Calculations on an adlayer of CH3 on Ru/Si-terminated CsCl-type RuSi(110) (0.97 nm² cell) with RPBE//rev-vdW-DF2 (remark: not checked against measurements; the surface itself rearranges; at best metastable in rev-vdW-DF2; a forced packing, past saturation) yield an average adsorption energy per adsorbate at a coverage of 13.4 nm⁻² (negative if bound) of -0.23 eV.
Calculations on Ru(10-10) with one Ru atom 4.6 Å below the surface replaced by F with r2SCAN+rVV10 on rescaled rev-vdW-DF2 geometries (remark: the same calculation in rev-vdW-DF2 missed its lab check on pure metals) yield an energy to replace one ruthenium atom with fluorine, referred to gaseous HF less half a molecule of H2 and to solid ruthenium of 4.38 eV.
With a collision-limit estimate on PBE0-D3(BJ), we obtain for the gas-phase reaction AuMe(PMe3) → AuMe + PMe3 (remark: not checked against measurements) an upper bound on log10(k∞/s⁻¹) at 200 °C of -4.1, an upper bound on log10(k∞/s⁻¹) at 300 °C of -0.3 and an upper bound on log10(k∞/s⁻¹) at 400 °C of 2.3.
Calculations on 1,2,4-triazole adsorbed on diamond(100)-(2×1), with one H on each dimer atom (coverage 0.99 per nm², intact) with r2SCAN+rVV10 yield an E_def,surf of 0.00 eV, an adsorbate distortion energy of 0.00 eV, an adsorbate-slab interaction energy, excluding deformation energies of -0.33 eV and an adsorption energy contribution from nonlocal vdW correlation of -0.24 eV.